Computed values

Crystal & Space group & Case & lab value & Method & Remark & Result \\
\hline
Rb2TeO4 & I4/mmm & - & - & DFT-HSE06 & - & calculated minimum direct band gap 3.482 eV; directionally averaged hole effective mass (harmonic mean) 2.526 m₀ \\
WMo2Ni & P4/mmm & - & - & DFT-PBEsol & - & lowest optical phonon frequency at Γ (imaginary shown as negative) 164.3 1/cm \\
CdZn$_7$O$_8$ & #156 & - & - & DFT-PBEsol & - & directionally averaged hole effective mass (harmonic mean) 0.305 m₀ \\
YCu$_2$Sn$_2$ & #129 & under biaxial strain of +2% in the (001) plane & - & HSE12s & - & calculated energy gap 0.00 eV \\
SnPt2SSe5 & P3m1 & - & - & r2SCAN+rVV10 & - & lattice parameter a 3.728 Å; c-axis length 16.84 Å; mass density 7.667 g/cm^3; average nearest-neighbor distance ⟨d$_{NN}$⟩ 2.556 Å \\
Ba$_3$Lu$_2$Se$_6$ & #139 & - & - & DD-PBE0 & - & calculated minimum direct band gap 2.133 eV \\
Co$_2$Pb$_3$ & #164 & - & - & DFT-r2SCAN & - & density of states within about 0.2 eV of the Fermi energy 0.710 states/eV per atom; spin polarization near E$_F$ -30.87 %; largest single-site spin moment (m$_{max}$) 1.501 μB \\
HfSi$_5$N$_8$ & #82 & - & - & evGW0@r2SCAN & - & calculated minimum direct band gap 5.180 eV \\
Cu2Sb-type MnAlGe & - & - & ordered moment = 1.7 μB (Cu2Sb type, for Mn, M(I) site) & TM & - & density of states within about 0.2 eV of the Fermi energy 0.393 states/eV per atom; spin polarization near E$_F$ -25.43 %; largest single-site spin moment (m$_{max}$) 1.855 μB \\
Ba2NiP2 & I4/mmm & - & - & DFT-HSE06 & doubtful & calculated energy gap 0.86 eV \\
Au$_2$InAlSSe$_3$ & #1 & - & - & PET-OMAD-S (machine-learned potential) & - & volume 24.1 Å³/atom \\
CO$_2$ & #136 & initial space group P42/mnm & - & HSE06+D3 & doubtful: two programs disagree under rVV10 & lattice parameter a 4.337 Å \\
CrRh$_2$Pb & #139 & - & - & PBEsol+SOC & - & calculated energy gap 0.00 eV \\
MgCd4SSe4 & R3m & - & - & vdW-DF-C09 & - & conduction-band effective mass 0.09 m₀ \\
CuBiSeTe & #166 & - & - & PET-OMat-S+D3(BJ) (machine-learned potential) & without LO-TO splitting & highest Γ-point phonon frequency 171 1/cm \\
MgSc$_2$HfO$_6$ & #187 & - & - & DFT-r2SCAN & - & volume 12.1 Å³/atom \\